{"compound": "polar orthorhombic (Pca21) ZrO2 with Ge on 6.25% of the cation sites, with the dopants filling adjacent cation planes in turn, normal to the polar phase's c axis", "system": "stress-free, Zr30Ge2O64 cell, uniform polarization reversal with the polar and spacer layers swapping roles", "method": "DFT (PBEsol)", "remark": "not checked against measurements", "ΔEsw (switching barrier) [meV per formula unit]": 11.3, "energy of the switched state relative to the initial state, with the dopant sites unchanged [meV per formula unit]": -12.4, "½ΔP on switching, c-axis component [μC cm⁻²]": 45.8}
{"compound": "w-Ga₀.₇₅Sc₀.₂₅N:B with B at 12.5% of cation sites", "system": "stress-free, single Ga₃₀Sc₁₂B₆N₄₈ special quasirandom structure, lowest-barrier path found without constraints for polarization reversal in 48 formula units", "method": "HSE06 on r2SCAN+rVV10 geometries", "remark": "not checked against measurements", "ΔEsw (switching barrier) [meV per formula unit]": 58.2}
{"compound": "polar orthorhombic (Pca21) ZrO2 with Mg on 3.12% of the cation sites and compensating vacancies on 1.56% of the O sites", "system": "(111) film at 0% biaxial strain, one quasi-random Zr31MgO63 cell, uniform polarization reversal with oxygen crossing the cation planes, through Pbcm", "method": "r2SCAN+rVV10", "remark": "not checked against measurements", "ΔEsw (switching barrier) [meV per formula unit]": 127.7, "energy of the switched state relative to the initial state, with the dopant sites unchanged [meV per formula unit]": 0.0, "½ΔP on switching, c-axis component [μC cm⁻²]": 65.6, "spontaneous polarization along the film normal [μC cm⁻²]": 38.3}
{"compound": "polar orthorhombic (Pca21) ZrO2 with Sc on 6.25% of the cation sites and compensating vacancies on 1.56% of the O sites", "system": "(001) film at -3% biaxial strain, one quasi-random Zr30Sc2O63 cell, uniform polarization reversal with oxygen crossing the cation planes, through Pbcm", "method": "DFT (PBEsol)", "remark": "not checked against measurements", "ΔEsw (switching barrier) [meV per formula unit]": 98.5, "energy of the switched state relative to the initial state, with the dopant sites unchanged [meV per formula unit]": 1.4, "½ΔP on switching, c-axis component [μC cm⁻²]": 64.8}
{"compound": "polar orthorhombic (Pca21) ZrO2 with Gd on 6.25% of the cation sites and compensating vacancies on 1.56% of the O sites", "system": "(001) film at -1% biaxial strain, one quasi-random Zr30Gd2O63 cell, uniform polarization reversal with oxygen crossing the cation planes, through Pbcm", "method": "r2SCAN+rVV10", "remark": "not checked against measurements", "ΔEsw (switching barrier) [meV per formula unit]": 143.4, "energy of the switched state relative to the initial state, with the dopant sites unchanged [meV per formula unit]": 17.0, "½ΔP on switching, c-axis component [μC cm⁻²]": 67.8}
{"compound": "Si-doped polar orthorhombic (Pca2_1) HfO₂ with Si on 3.12% of the cation sites and uncompensated vacancies on 3.12% of the O sites", "system": "unstressed, one Hf₃₁SiO₆₂ SQS, uniform polarization inversion, SA-type oxygen displacement across the cation planes, Pbcm structure on the path", "method": "DFT (PBEsol)", "remark": "not checked against measurements", "ΔEsw (switching barrier) [meV per formula unit]": 161.4, "energy of the switched state relative to the initial state, with the dopant sites unchanged [meV per formula unit]": 11.3, "½ΔP on switching, c-axis component [μC cm⁻²]": 71.8}
{"compound": "wurtzite AlN with Ca on 12.5% of the cation sites and Si on 12.5% of the cation sites", "system": "stress-free, one quasi-random Al36Ca6Si6N48 cell, lowest unconstrained path found for polarization reversal in 48 formula units", "method": "DFT (PBEsol)", "remark": "not checked against measurements", "ΔEsw (switching barrier) [meV per formula unit]": 67.3}
{"compound": "polar orthorhombic (Pca21) ZrO2 with Si on 3.12% of the cation sites", "system": "stress-free, one quasi-random Zr31SiO64 cell, uniform polarization reversal with the polar and spacer layers swapping roles", "method": "HSE06 on r2SCAN+rVV10 geometries", "remark": "not checked against measurements", "ΔEsw (switching barrier) [meV per formula unit]": 16.5}
{"compound": "wurtzite GaN doped with Ge (18.8% of cation sites), charge-compensated by cation vacancies (6.25% of cation sites)", "system": "zero stress, one Ga₃₆Ge₉N₄₈ SQS supercell, coherent switching path through the planar layered-hexagonal structure", "method": "HSE06 on r2SCAN+rVV10 geometries", "remark": "not checked against measurements", "ΔEsw (switching barrier) [meV per formula unit]": 399.9}
{"compound": "polar orthorhombic (Pca21) ZrO₂ with Al on 6.25% of the cation sites and compensating vacancies on 1.56% of the O sites", "system": "(111) film with εxx = εyy = 0% in the film plane, one Zr₃₀Al₂O₆₃ SQS supercell, homogeneous reversal via space group Pbcm, O atoms traversing the cation planes", "method": "DFT-LDA", "remark": "not checked against measurements", "ΔEsw (switching barrier) [meV per formula unit]": 127.6, "energy of the switched state relative to the initial state, with the dopant sites unchanged [meV per formula unit]": 14.7, "½ΔP on switching, c-axis component [μC cm⁻²]": 71.9}
{"compound": "w-Al₀.₆₇Sc₀.₃₃N:La with La at 16.7% of cation sites", "system": "(0001) film, -3% biaxial strain, Al₂₄Sc₁₆La₈N₄₈ SQS cell, homogeneous polarization switching via the h-BN-like structure", "method": "DFT-LDA", "remark": "not checked against measurements", "ΔEsw (switching barrier) [meV per formula unit]": 351.7, "energy of the switched state relative to the initial state, with the dopant sites unchanged [meV per formula unit]": 1.7, "½ΔP on switching, c-axis component [μC cm⁻²]": 113.4}
{"compound": "w-GaN:La with La at 16.7% of cation sites", "system": "(0001) film, +3% biaxial strain, Ga₄₀La₈N₄₈ SQS cell, homogeneous polarization switching via the h-BN-like structure", "method": "HSE06 on r2SCAN+rVV10 geometries", "remark": "not checked against measurements", "ΔEsw (switching barrier) [meV per formula unit]": 364.8}
{"compound": "polar orthorhombic (Pca21) HfO2 with Sc on 12.5% of the cation sites and Ta on 12.5% of the cation sites", "system": "stress-free, one quasi-random Hf24Sc4Ta4O64 cell, uniform polarization reversal through the tetragonal structure", "method": "HSE06 on r2SCAN+rVV10 geometries", "remark": "not checked against measurements; the tetragonal structure is distorted", "ΔEsw (switching barrier) [meV per formula unit]": 75.4}
{"compound": "hexagonal wurtzite ZnO", "system": "uniform switching path through layered-hexagonal, (0001) film, ε_biax = -1%", "method": "HSE06 on r2SCAN+rVV10 geometries", "remark": "not checked against measurements", "ΔEsw (switching barrier) [meV per formula unit]": 344.3}
{"compound": "polar orthorhombic (Pca21) Hf0.5Zr0.5O2 with Ce on 6.25% of the cation sites", "system": "stress-free, one quasi-random Hf15Zr15Ce2O64 cell, uniform polarization reversal with oxygen crossing the cation planes, through Pbcm", "method": "DFT (r2SCAN)", "remark": "not checked against measurements", "ΔEsw (switching barrier) [meV per formula unit]": 158.6, "energy of the switched state relative to the initial state, with the dopant sites unchanged [meV per formula unit]": 0.1, "½ΔP on switching, c-axis component [μC cm⁻²]": 69.9}
{"compound": "Pca2₁ ZrO₂", "system": "(001) film at +3% in-plane biaxial strain, single-domain switching, cross-plane oxygen motion through Pbcm", "method": "DFT (r2SCAN)", "remark": "not checked against measurements", "ΔEsw (switching barrier) [meV per formula unit]": 168.4, "½ΔP on switching, c-axis component [μC cm⁻²]": 75.9}
{"compound": "Li and V co-doped wurtzite AlN (4.17% and 4.17% of cation sites, respectively)", "system": "stress-free, single Al₄₄Li₂V₂N₄₈ special quasirandom structure, lowest-barrier path found without constraints for polarization reversal in 48 formula units", "method": "DFT (r2SCAN)", "remark": "not checked against measurements", "ΔEsw (switching barrier) [meV per formula unit]": 79.1}
{"compound": "polar orthorhombic (Pca21) HfO₂ with Y on 12.5% of the cation sites and compensating vacancies on 3.12% of the O sites", "system": "unstressed, one Hf₂₈Y₄O₆₂ SQS, uniform polarization inversion, SA-type oxygen displacement across the cation planes, Pbcm structure on the path", "method": "r2SCAN+rVV10", "remark": "not checked against measurements", "ΔEsw (switching barrier) [meV per formula unit]": 181.7, "energy of the switched state relative to the initial state, with the dopant sites unchanged [meV per formula unit]": 21.9, "½ΔP on switching, c-axis component [μC cm⁻²]": 70.2}
{"compound": "wurtzite AlN with In on 50% of the cation sites", "system": "stress-free, one quasi-random Al24In24N48 cell, lowest unconstrained path found for polarization reversal in 48 formula units", "method": "DFT (PBEsol)", "remark": "not checked against measurements", "ΔEsw (switching barrier) [meV per formula unit]": 90.8}
{"compound": "polar orthorhombic (Pca21) ZrO2 with Ta on 12.5% of the cation sites and N on 6.25% of the anion sites", "system": "stress-free, one quasi-random Zr28Ta4O60N4 cell, uniform polarization reversal with the polar and spacer layers swapping roles", "method": "DFT (r2SCAN)", "remark": "not checked against measurements; another path to the same state is lower", "ΔEsw (switching barrier) [meV per formula unit]": 64.5}
{"compound": "wurtzite-type AlN substituted with beryllium on 6.25% of the cation sites and compensating nitrogen vacancies on 2.08% of the nitrogen sites", "system": "stress-free, single Al₄₅Be₃N₄₇ special quasirandom structure, lowest-barrier path found without constraints for polarization reversal in 48 formula units", "method": "DFT-LDA", "remark": "not checked against measurements", "ΔEsw (switching barrier) [meV per formula unit]": 81.0}
{"compound": "Pca2_1 ZrO₂:(La,Gd) with 3.12% La and 3.12% Gd on the cation sublattice and 1.56% charge-compensating V_O on the O sublattice", "system": "stress-free boundary conditions, one quasirandom Zr₃₀LaGdO₆₃ simulation cell, whole-cell polarization switching that swaps polar and spacer layers", "method": "DFT (r2SCAN)", "remark": "not checked against measurements", "ΔEsw (switching barrier) [meV per formula unit]": 36.6, "energy of the switched state relative to the initial state, with the dopant sites unchanged [meV per formula unit]": 16.1, "½ΔP on switching, c-axis component [μC cm⁻²]": 45.2}
{"compound": "w-ZnO:Sr with Sr at 25% of cation sites", "system": "stress-free, single Zn₃₆Sr₁₂O₄₈ special quasirandom structure, lowest-barrier path found without constraints for polarization reversal in 48 formula units", "method": "DFT-LDA", "remark": "not checked against measurements", "ΔEsw (switching barrier) [meV per formula unit]": 38.5}
{"compound": "polar orthorhombic (Pca21) HfO₂ with Yb on 12.5% of the cation sites and compensating vacancies on 3.12% of the O sites", "system": "stress-free boundary conditions, one quasirandom Hf₂₈Yb₄O₆₂ simulation cell, whole-cell polarization switching that swaps polar and spacer layers", "method": "DFT-LDA", "remark": "not checked against measurements", "ΔEsw (switching barrier) [meV per formula unit]": 46.9, "energy of the switched state relative to the initial state, with the dopant sites unchanged [meV per formula unit]": 41.0, "½ΔP on switching, c-axis component [μC cm⁻²]": 44.3}